First-principles data

When tetragonal Co5Ta3B2 (space group #127) is calculated with DFT (r2SCAN), the mean Bader atomic volume of tantalum is 13.3 Å3, the mean Bader atomic volume of cobalt is 11.7 Å3 and the mean Bader atomic volume of boron is 8.3 Å3.

We ran DFT (r2SCAN) on the 155Gd Mössbauer resonance in monoclinic BiGdSr4O8 (space group #10) and found that its Gd IS (vs. SmPd3 source) is 0.46 mm/s, its Gd quadrupole interaction eQV_zz is 5.11 mm/s, its principal EFG component Vzz at the Gd site is 11.6 ×10²¹ V/m² and its asymmetry parameter of the electric field gradient at Gd is 0.16.

We ran r2SCAN+U on sigma-Ni2P2O7 (space group #14) and found that its bulk elastic modulus is 137 GPa.

When LaRhPtAs2 (space group P4/nmm) is calculated with DFT (r2SCAN), the net magnetic moment μ is 0.00 μ_B/atom.